Computed values

Crystal	Case	Method	Remark	μ of the departing fragment within its integration spheres at 23.8 fs [μ_B]	μ of the departing fragment within its integration spheres at 50.8 fs [μ_B]	μ of the departing fragment within its integration spheres at 88.3 fs [μ_B]	μ of the departing fragment within its integration spheres at 134.8 fs [μ_B]	μ of the departing fragment within its integration spheres at 200.8 fs [μ_B]	μ of the departing fragment within its integration spheres at 274.44 fs [μ_B]
amorphous HfO2 with 6.7 OH per nm², then modified (added HCl: 5.0 per nm²)	recoil ejection of HfCl3 from the surface, kick along the outward normal to the group HfCl3 as a whole with ligands that it shared with its neighbours, which has 4 Hf-O and 1 Cl-Hf bonds to the surface and whose Hf lies 1.85 Å below the highest atom, 1.19 nm² cell at 0 K, one trajectory after a recoil of 8.154 eV, the departing fragment being the kicked atoms with any ligands that hung on them, less any that have broken away	r2SCAN molecular dynamics	may be off, as the trajectory didn't conserve energy well; a learned potential made the glass	0.00	0.00	0.00	0.00	0.00	0.00